sapphire (Al₂O₃), substitutional Ca impurity at the Al site adjacent to a substitutional Zn impurity at the Al site | PBE0 | binding energy (positive if they attract) (Ca_Al(0) + Zn_Al(0) → Ca_Al–Zn_Al(0)) 0.80 eV | binding energy (positive if they attract) (Ca_Al(-1) + Zn_Al(0) → Ca_Al–Zn_Al(-1)) 0.48 eV | binding energy (positive if they attract) (Ca_Al(-1) + Zn_Al(-1) → Ca_Al–Zn_Al(-2)) -0.44 eV
rhombohedral ZrY₂CaO₆ (R3), substitutional Li impurity at the Ca site, Δμ at the growth limit of lowest defect ΔH_f | r2SCAN with HSE06 band edges | formation energy with Fermi level in mid gap -0.06 eV
anorpiment (As2S3) (P-1), P on S's site, site 2i at 0.31 0.78 0.62, in the growth that favours it most | r2SCAN+rVV10 with HSE06 band edges | formation energy with Fermi level in mid gap 1.78 eV
Ti0.75Cr0.25Rh3 (Pm-3m), random alloy | r²SCAN | formation energy -0.54 eV/atom
tetragonal ordered Mg₀.₂₅Hg₀.₂₅Cd₀.₅S (I-42m), (001) face, terminated by half a layer of Cd, with 2 S beneath, from the bulk band edges | r2SCAN+rVV10 | ionization energy 5.91 eV
orthorhombic IrRhSr₆ (Amm2) | r2SCAN+rVV10 | exfoliation energy 47.3 meV/Å² | exfoliation energy 249 meV/atom | layer states at Fermi level 0.60 per eV per atom | layer step in vacuum level 0.01 eV | layer thickness between outermost nuclei 4.37 Å
orthorhombic Nb₂MgS₄ (Pnnm), (100) face, terminated by half a layer of MgNb₂, with 2 S, 2 S, MgNb₂ and 2 S beneath, from the bulk band edges | HSE06 | ionization energy 4.08 eV
Ta2.25Nb0.75B2 (P4/mbm), random alloy | r²SCAN | formation energy -0.73 eV/atom
monoclinic SnBa₅Te₆ (C2/m), Sn-on-Ba antisite defect, Wyckoff position 4g (0, 0.33, 0) | r2SCAN+rVV10 with HSE06 band edges (remark: further charges may be stable) | emission width at 300 K (electron capture at charge +1) 0.38 eV
monoclinic V₄Sc₂O₉ (P2/c), (001) face, V-terminated, with 3 O and Sc beneath, from the bulk band edges | r2SCAN+U | electron affinity 3.26 eV
monoclinic ordered Ga₀.₁₂₅Al₀.₈₇₅N (Cm), neutral vacancy on the Ga sublattice, under gallium-rich conditions | r²SCAN | unrelaxed formation energy 8.00 eV | change of net moment 3 μB
dehydroxylated pyrophyllite (Al₂Si₄O₁₁) (P-1), substitutional P impurity at the Si site, on the 2i (0.23, 0.51, 0.7) site | r2SCAN+rVV10 with HSE06 band edges | zero phonon line (hole capture at charge -1) 4.24 eV | relaxation energy (hole capture at charge -1) 1.93 eV | mean phonon energy (hole capture at charge -1) 70 meV | lower bound on the Huang Rhys factor (hole capture at charge -1) 27.6 | classical barrier to nonradiative capture (hole capture at charge -1) 0.69 eV | emission peak if radiative (hole capture at charge -1) 2.30 eV